Computed values

compound	symmetry	system	theory	remark	result
zincblende GeSi	-	Ag<sub>Ge</sub> center, with the pure elements as reservoirs	rev-vdW-DF2 with HSE06 band edges	not checked against measurements	midgap formation energy 2.26 eV; most stable charge state with the Fermi level at midgap 0.00 e
trigonal LiNbO<sub>3</sub>	-	Sn<sub>Nb</sub> center, with the pure elements as reservoirs	HSE	a hybrid suits this metal reservoir poorly; not checked against measurements	midgap formation energy 5.07 eV; most stable charge state with the Fermi level at midgap -1 e; E<sub>form</sub> at the VBM (q = +3) 2.83 eV; E<sub>form</sub> at the VBM (q = -1) 7.68 eV
gallium aluminum nitride (GaAl<sub>7</sub>N<sub>8</sub>)	No. 8	C<sub>i</sub> center, an ordered alloy, with the pure elements as reservoirs	rev-vdW-DF2 with HSE06 band edges	a lower state may be missing; not checked against measurements	midgap formation energy 6.32 eV; most stable charge state with the Fermi level at midgap 1 e
paratellurite (TeO<sub>2</sub>)	-	Zn<sub>i</sub> center, with the pure elements as reservoirs	HSE	a lower state may be missing; not checked against measurements	midgap formation energy 0.19 eV; most stable charge state with the Fermi level at midgap 2 e; E<sub>form</sub> at the VBM (q = +2) -4.01 eV; E<sub>form</sub> at the VBM (q = 0) 1.12 eV
hexagonal MoSi<sub>2</sub>	-	Sb<sub>Si</sub> center, with the pure elements as reservoirs	HSE	an unsure finite-size correction; not checked against measurements	midgap formation energy 2.88 eV; most stable charge state with the Fermi level at midgap 1 e; E<sub>form</sub> at the VBM (q = +1) 2.62 eV
zincblende ZnSe	-	Fe<sub>i</sub> center, with the pure elements as reservoirs	rev-vdW-DF2 with HSE06 band edges	a lower state may be missing; not checked against measurements	midgap formation energy 2.52 eV; most stable charge state with the Fermi level at midgap 1 e
cubic diamond (C)	-	Br<sub>C</sub> center, with the pure elements as reservoirs	HSE	not checked against measurements	midgap formation energy 18.33 eV; most stable charge state with the Fermi level at midgap 1 e; E<sub>form</sub> at the VBM (q = +3) 13.78 eV; E<sub>form</sub> at the VBM (q = +2) 14.17 eV; E<sub>form</sub> at the VBM (q = +1) 15.68 eV; E<sub>form</sub> at the VBM (q = 0) 18.71 eV
anatase (TiO<sub>2</sub>)	-	As<sub>O</sub> center, with the pure elements as reservoirs	rev-vdW-DF2 with HSE06 band edges	not checked against measurements	midgap formation energy 0.36 eV; most stable charge state with the Fermi level at midgap 5 e
wurtzite AlN	No. 186	Cl<sub>N</sub> center, with the pure elements as reservoirs	rev-vdW-DF2 with HSE06 band edges	not converged with the cell's size; not checked against measurements	midgap formation energy 3.68 eV; most stable charge state with the Fermi level at midgap 2 e
bixbyite Sc<sub>2</sub>O<sub>3</sub>	-	Cu<sub>i</sub> center, with the pure elements as reservoirs	r2SCAN with HSE06 band edges	a lower state may be missing; not checked against measurements	midgap formation energy 2.99 eV; most stable charge state with the Fermi level at midgap 1 e
FeSi-type RuSi	-	As<sub>Si</sub> center, with the pure elements as reservoirs	r2SCAN with HSE06 band edges	an unsure finite-size correction; not checked against measurements	midgap formation energy 1.30 eV; most stable charge state with the Fermi level at midgap 1 e
hafnium oxide (HfO<sub>2</sub>)	No. 29	Zr<sub>Hf</sub> center, with the pure elements as reservoirs	HSE	a hybrid suits this metal reservoir poorly; not checked against measurements	midgap formation energy 0.12 eV; most stable charge state with the Fermi level at midgap 0.00 e; E<sub>form</sub> at the VBM (q = 0) 0.12 eV; E<sub>form</sub> at the VBM (q = -4) 22.48 eV
zincblende InAs	No. 216	Pd<sub>In</sub> center, with the pure elements as reservoirs	HSE	a lower state may be missing; a hybrid suits this metal reservoir poorly; not checked against measurements	midgap formation energy 1.89 eV; most stable charge state with the Fermi level at midgap 0.00 e; E<sub>form</sub> at the VBM (q = 0) 1.89 eV
2H-MoSe<sub>2</sub>	No. 194	Si<sub>i</sub> center, with the pure elements as reservoirs	HSE	a lower state may be missing; not checked against measurements	midgap formation energy 2.84 eV; most stable charge state with the Fermi level at midgap 0.00 e; E<sub>form</sub> at the VBM (q = +2) 2.16 eV; E<sub>form</sub> at the VBM (q = 0) 2.84 eV; E<sub>form</sub> at the VBM (q = -2) 5.33 eV
diamond cubic Si	Fd-3m	Rh on Si's site, with the pure elements as reservoirs	rev-vdW-DF2 with HSE06 band edges	not checked against measurements	midgap formation energy 0.62 eV; most stable charge state with the Fermi level at midgap 1 e
zincblende AlAs	-	Ca<sub>Al</sub> center, with the pure elements as reservoirs	HSE	not checked against measurements	midgap formation energy 0.76 eV; most stable charge state with the Fermi level at midgap -1 e; E<sub>form</sub> at the VBM (q = +1) 1.16 eV; E<sub>form</sub> at the VBM (q = 0) 1.36 eV; E<sub>form</sub> at the VBM (q = -1) 1.80 eV